DFT results

Within HSE06 (relaxed in HSE06), N occupying the oxygen site in a-InGaZnO₄ (at an O site originally bonded to In at 2.06 Å, Zn at 2.16 Å, In at 2.21 Å, In at 2.24 Å) (remark: a learned potential made the glass; not checked against measurements, and a related check on crystals missed; one site in one model; includes a lasting rearrangement of the glass) is found to have an incorporation energy of ½N₂ into the O vacancy (initial charge 0, final charge -1, Fermi energy at the CBM, negative if exothermic) of 0.57 eV and an incorporation energy of ½N₂ into the O vacancy (initial charge +2, final charge -1, Fermi energy at the CBM, negative if exothermic) of -0.52 eV.